Computed values

aqueous cleavage of the Si-O bond of Si(OH)3-OCH3 (a cluster model of deposited SiO2) by OH⁻, 3 additional explicit water molecules, 1 M etchant, associative mechanism by PBE0-D3(BJ)/SMD//B3LYP-D4 (remark: this method missed its lab check) → ΔG of the reactant complex vs. separated reactants (25 °C) -9.9 kJ/mol, activation free energy from the separated reactants to the first transition state (Si–O bond formation) at 25 °C 42.0 kJ/mol, ΔG(separated reactants → intermediate adduct) at 25 °C 13.9 kJ/mol, ΔG(isolated reactants → transition state 2) for cleavage of the Si–O bond at 25 °C 34.9 kJ/mol, relative Gibbs energy of the post-reaction complex (25 °C, separated reactants as zero) -15.4 kJ/mol